compound; space group; functional; result
Cs₂RbInO₃ (cesium rubidium indium oxide); C2/m; r2SCAN+rVV10 shifted to the HSE06 gap; "long-wavelength index of refraction 1.81; high-frequency dielectric constant 3.26; refractive index n (λ = 589 nm) 1.85; birefringence Δn at long wavelengths 0.048; Δn(589 nm) 0.056; Abbe number Vd 25"
YGa₂Al intermetallic; Cmcm; DFT-r2SCAN; "average QTAIM atomic volume of Y 16.4 Å^3; average QTAIM atomic volume of Ga 23.3 Å^3; average QTAIM atomic volume of Al 14.1 Å^3"